Simulation summary

We ran rVV10 on monoclinic arsenic tritelluride and found that its elastic constant C33 is 42.7 GPa, its elastic constant C44 is 33.1 GPa and its elastic constant C66 is 10.8 GPa. When forsterite (magnesium orthosilicate) in Pnma is calculated with HSEsol, the elastic constant C33 is 340 GPa, the elastic constant C44 is 84.6 GPa and the elastic constant C66 is 70.8 GPa. We ran BLYP on cubic spinel cadmium indate and found that its formation energy is -1.5 eV/atom. We ran revPBE on SmBiW2O9 in Pnma and found that its formation energy is -2.2 eV/atom.